DFT results

hexagonal Mg2LaZnAs3 (P6_3/mmc)
functional: PET-OMAD-S+D3(BJ) (machine-learned potential)
G_VRH: 24.28 GPa
Young's modulus (Voigt–Reuss–Hill average): 64.24 GPa
elastic stiffness constant C11: 95.88 GPa
elastic stiffness constant C12: 45.18 GPa
elastic stiffness constant C13: 38.18 GPa
elastic stiffness constant C33: 108.7 GPa